DFT results

## Ba3SbAs (space group P21/c)
r2SCAN+rVV10 results
Ba–As nearest-neighbor distance: 3.18 Å
Ba–Sb nearest-neighbor distance: 3.48 Å

## monoclinic La$_{3}$Au$_{3}$Zn (space group C2/m)
r²SCAN results
Au–Zn nearest-neighbor distance: 2.57 Å
shortest Au–Au distance: 2.93 Å
La–Au nearest-neighbor distance: 3.14 Å
La–Zn nearest-neighbor distance: 3.14 Å

## hexagonal LiAcOsH$_{6}$ (space group P$\bar{6}$m2)
r²SCAN results
Os–H nearest-neighbor distance: 1.69 Å
Li–H nearest-neighbor distance: 1.92 Å
Ac–H nearest-neighbor distance: 2.69 Å

## monoclinic Na$_{4}$HoNp$_{3}$N$_{8}$ (space group C2/m)
r²SCAN results
Np–N nearest-neighbor distance: 2.10 Å
Ho–N nearest-neighbor distance: 2.34 Å
Na–N nearest-neighbor distance: 2.53 Å

## triclinic CrB$_{6}$H$_{16}$ (space group P$\bar{1}$)
r2SCAN+rVV10 results
B–H nearest-neighbor distance: 1.19 Å
Cr–H nearest-neighbor distance: 1.82 Å

## Sm2InGe2 (space group P4/mbm)
r²SCAN results
shortest Ge–Ge distance: 2.51 Å
In–Ge nearest-neighbor distance: 2.98 Å
Sm–Ge nearest-neighbor distance: 3.02 Å

## monoclinic VNi$_{4}$Al (space group C2/m)
r²SCAN results
Ni–Al nearest-neighbor distance: 2.45 Å
shortest Ni–Ni distance: 2.47 Å
V–Ni nearest-neighbor distance: 2.47 Å

## tetragonal Ra$_{3}$OsO$_{7}$ (space group P4/mbm)
r²SCAN results
Os–O nearest-neighbor distance: 1.85 Å
Ra–O nearest-neighbor distance: 2.77 Å

## V8Mn2Co (space group C2/m)
r²SCAN results
V–Mn nearest-neighbor distance: 2.47 Å
shortest V–V distance: 2.49 Å
V–Co nearest-neighbor distance: 2.50 Å

## tetragonal PdCu$_{2}$Zn (space group I$\bar{4}$m2)
r²SCAN results
shortest Cu–Cu distance: 2.61 Å
Pd–Cu nearest-neighbor distance: 2.61 Å
Pd–Zn nearest-neighbor distance: 2.61 Å

## orthorhombic Ba$_{3}$Ga$_{2}$Al$_{2}$ (space group Immm)
r²SCAN results
Ga–Al nearest-neighbor distance: 2.59 Å
Ba–Al nearest-neighbor distance: 3.52 Å
Ba–Ga nearest-neighbor distance: 3.61 Å

## Ba6SrIr (space group C2/c)
r²SCAN results
Ba–Ir nearest-neighbor distance: 3.04 Å
Ba–Sr nearest-neighbor distance: 4.52 Å